Calculated properties

| compound | case | theory | remark | result |
|---|---|---|---|---|
| the reaction MoH(EtCp)2* → Mo(EtCp)2* + H* on Mo(110) | - | RPBE//rev-vdW-DF2 | this method puts whole depositions too far uphill | ΔE of reaction with adsorbates at infinite separation -0.17 eV |
| amorphous SiO2 surface with an OH density of 4.1 nm⁻² | reaction O-H* + MoO2Cl2 → O-MoO2Cl* + HCl at a full inhibitor layer of butanoic acid (bound by nPrCOOH + OH* → C4H7O2* + H2O; 3.4 per nm²), 1.45 nm² cell | r²SCAN+rVV10 | not checked against measurements; one patch of a glass that a learned potential made; the slab has a lower form | ΔE_r for forming the adsorbed products from the non-interacting reactants 0.69 eV |
| PtCl2(ads) → PtCl(ads) + Cl(ads) on Si-terminated PtSi(011) (axes b < a < c) | - | RPBE//rev-vdW-DF2 | this method puts whole depositions too far uphill | ΔE of reaction with adsorbates at infinite separation -0.72 eV |
| monoclinic ZrO2(-111), hydroxylated (4.5 bridging OH per nm²) | reaction Ru(tmm)(CO)3 → Ru(tmm)(CO)2* + CO (Ru(tmm)(CO)3 = tricarbonyl(trimethylenemethane)ruthenium) at a full inhibitor layer of (dimethylamino)trimethylsilane (bound by SiMe3(NMe2) + H* → SiC3H9* + C2H7N; 3.0 per nm²), less one molecule per cell,, 1.33 nm² cell | rev-vdW-DF2//r²SCAN+rVV10 | not checked against measurements | ΔE_r for forming the adsorbed products from the non-interacting reactants 1.01 eV; energy of the separated products relative to the separated reactants 1.01 eV |